r2SCAN on HSE06 geometries gives Mo on Si's site in diamond cubic Si (Fd-3m) (charge 0, spin 1, about Td symmetry, nucleus: Mo with 4 Si at 2.44 to 2.45 Å, part of the defect and with the most spin) (remark: transition-metal guests' couplings missed their lab check; the orbital term is left out, and may be large) an isotropic ⁹⁵Mo hyperfine coupling a of 19.4 MHz and an axial ⁹⁵Mo hyperfine coupling b (A∥ = a + 2b) of 0.00 MHz.